First-principles data

We ran RPBE on rescaled rev-vdW-DF2 geometries on Cu in place of one Al atom in the top plane of the Al/Ni-terminated NiAl(110) surface (remark: the same calculation in rev-vdW-DF2 missed its lab check on pure metals) and found that its substitution energy (Cu taken from solid Cu, Al returned to solid Al) is 1.18 eV and its segregation energy (from the like site 4.2 Å deep, negative if this site is favored) is 0.13 eV.

We ran r2SCAN+rVV10 on the reaction PH3(g) → PH2* + H* (dissociative adsorption; PH2 goes to the Ga atom and H to the As atom) at two bonded surface atoms (bare Ga and bare As) on clean (110)-oriented Al0.5Ga0.5As surface (slab model with a 1.36 nm² lateral cell) (remark: this method missed its lab check on barriers; one random arrangement of the alloy) and found that its activation barrier (from the adsorbed state) is 1.39 eV, its transition-state energy (relative to the separated reactants) is 0.56 eV and its reverse barrier is 1.10 eV.

When polar orthorhombic (Pca21) HfO2 ((111) film at -2% biaxial strain, uniform polarization reversal with oxygen crossing the cation planes, through Pbcm) is calculated with DFT-r2SCAN (remark: the same calculation in r2SCAN+rVV10 missed its lab check; real films switch at far lower fields), the intrinsic coercive field from the path's steepest slope (forward) is 17.5 MV/cm and the intrinsic coercive field from the path's steepest slope (backward) is 17.5 MV/cm.

When the band of the bend of SiH bonded to Ge and two Si (2 modes per cell) at the reacting site after the step SiH2Cl* → SiH* + HCl(g) (at two bonded surface atoms (Ge-SiH2Cl and Ge-H)) on otherwise H-covered Si(110) (1.3 nm² cell) is calculated with rev-vdW-DF2 (remark: not checked against measurements; the product may have lower forms), the infrared intensity (per cell, field normal to the surface) is 1.8 km/mol.

When a-Zr2Al2O7 is calculated with r2SCAN on r2SCAN+rVV10 cells (remark: a learned potential made the glass), the static dielectric constant is 15.85 and the electronic dielectric constant is 3.91.

We ran LAK on r2SCAN geometries on an O atom (bonded to 2 In and 1 Ga; 3.16 Å from the defect) (the lower in coupling of 2 such) at interstitial H (charge +1; as a hydroxyl; nearest metals In at 2.7 Å, In at 2.8 Å, In at 2.9 Å, In at 2.9 Å and In at 3.0 Å) in amorphous In-Ga-Zn-O (In:Ga:Zn = 2:3:1) (remark: such values missed their lab check; a learned potential made the glass) and found that its quadrupole coupling C_Q of ¹⁷O is 5.06 MHz.

We ran rev-vdW-DF2 on the reaction C2H6* → 2 CH3* on Rh(211) and found that its C-C distance in the transition state (breaking bond) is 2.01 Å, its magnitude of the transition state's imaginary frequency (rigid slab) is 562 cm-1, its net Bader charge on the adsorbate in the transition state is -0.04 e and its zero-point correction to the forward barrier is -0.10 eV.

When cyclo[CH2CH2CH2CH2CHCH] adsorbed on Si/Ti-terminated C54-TiSi2(131) (axes a < b < c) is calculated with rev-vdW-DF2 (remark: this method missed its lab check on binding energies), the harmonic free energy of adsorption at 10 Pa (200 °C) is 0.20 eV, the harmonic free energy of adsorption at 10 Pa (300 °C) is 0.48 eV and the harmonic free energy of adsorption at 10 Pa (400 °C) is 0.76 eV.